First-principles data

r²SCAN+rVV10 gives the etch step HF(g) → F (on 1 Ga) + H (on 1 As) (HF splitting its H-F bond, starting over Ga and As) on uncovered In$_{0.5}$Ga$_{0.5}$As (110) crystal face (simulation cell of 1.46 nm²) (remark: the alloy is an ordered stand-in) a ZPE correction to the activation energy from the adsorbed state of -0.13 eV, a zero-point correction to the barrier measured from the separated reactants of -0.08 eV, a vibrational zero-point correction to ΔE$_{ads}$ of the unreacted molecule of 0.05 eV and a zero-point energy difference, product minus isolated reactants of 0.00 eV.